First-principles data

compound & symmetry & case & functional & result \\
\hline
AlBN2 & Cm & +1% biaxial strain in the (001) plane, other dimensions held & DFT-PBE & softest optical mode frequency at q = 0 (negative if unstable) 111.1 cm^-1; ⟨ε∞⟩ 5.136; long-wavelength index of refraction (isotropic average) 2.266 \\
Zr2Ta2WRe & C2/m & - & DFT-PBEsol & softest optical mode frequency at q = 0 (negative if unstable) 112.5 cm^-1 \\
CoCuIn & P63/mmc & - & MACE-MPA-0 (machine-learned potential) & softest optical mode frequency at q = 0 (negative if unstable) -31.75 cm^-1 \\
Ni2InSb & Pmma & - & PET-OMat-S (machine-learned potential) & softest optical mode frequency at q = 0 (negative if unstable) 61.04 cm^-1 \\
BiCo6InN2 & P4/mmm & - & PET-OMat-S (machine-learned potential) & softest optical mode frequency at q = 0 (negative if unstable) 63.96 cm^-1 \\
FePd2PtNi4 & P4mm & - & MACE-MPA-0 (machine-learned potential) & softest optical mode frequency at q = 0 (negative if unstable) 100.9 cm^-1 \\
NbWTi2O8 & Cm & - & PET-MAD-S 1.6 (machine-learned potential) & softest optical mode frequency at q = 0 (negative if unstable) 106.0 cm^-1 \\
2H-gold & - & - & DFT-r2SCAN & softest optical mode frequency at q = 0 (negative if unstable) 36.79 cm^-1 \\
WMoTe4 & - & sheet, +1% biaxial strain in its plane & Stillinger-Weber (force field) & softest optical mode frequency at q = 0 (negative if unstable) 87.60 cm^-1 \\
ScYN2 & C2 & - & PET-OMAD-S (machine-learned potential) & softest optical mode frequency at q = 0 (negative if unstable) 149.1 cm^-1 \\
SnSi3 & P-4m2 & +0.75% uniaxial strain parallel to [110] & DFT-PBE & softest optical mode frequency at q = 0 (negative if unstable) 97.71 cm^-1 \\
VFeP & F-43m & - & PET-OMat-S (machine-learned potential) & softest optical mode frequency at q = 0 (negative if unstable) 312.9 cm^-1 \\